First-principles data

Task: estimate the DFT-PBE result for the (110) surface of CoPtNiAl3 (space group C2/m) (4.9 Å film).
Answer: mean distance to the nearest neighbour 2.422 Å, distance between the film's outermost nuclei 3.645 Å and shortest distance between two atoms 2.387 Å

Task: estimate the DFT-PBEsol result for the HfTiO4(001) surface (space group P2/c) (10.1 Å film).
Answer: mean distance to the nearest neighbour 1.936 Å, distance between the film's outermost nuclei 8.543 Å and shortest distance between two atoms 1.849 Å

Task: estimate the DFT-PBEsol result for the β-HgS(110) surface (14.6 Å film).
Answer: mean distance to the nearest neighbour 2.504 Å, distance between the film's outermost nuclei 12.81 Å and shortest distance between two atoms 2.468 Å

Q: What does DFT-PBEsol give for the CaMn2Ge2(100) surface (space group I4/mmm) (7.9 Å film)?
A: The mean distance to the nearest neighbour is 2.509 Å, the distance between the film's outermost nuclei is 6.114 Å and the shortest distance between two atoms is 2.366 Å.

Q: What does DFT-PBEsol give for the WMoSi4(110) surface (space group P4/mmm) (9.0 Å film)?
A: The mean distance to the nearest neighbour is 2.531 Å, the distance between the film's outermost nuclei is 6.892 Å and the shortest distance between two atoms is 2.500 Å.

Task: estimate the DFT-PBEsol result for the Pd2GaSb(100) surface (space group Pmn21) (5.6 Å film).
Answer: mean distance to the nearest neighbour 2.525 Å, distance between the film's outermost nuclei 3.943 Å and shortest distance between two atoms 2.474 Å

Q: What does DFT-PBE give for a (0001) surface slab of SiO2 (about 7 Å thick, with S for the outermost O)?
A: The mean distance to the nearest neighbour is 1.678 Å, the height between the outermost atoms is 8.148 Å and the distance from a replaced site to the nearest atom of the rest of the film is 1.940 Å.

Q: What does DFT-PBEsol give for the HgMgS2(110) surface (space group P4/mmm) (5.3 Å film)?
A: The mean distance to the nearest neighbour is 2.592 Å, the distance between the film's outermost nuclei is 3.031 Å and the shortest distance between two atoms is 2.496 Å.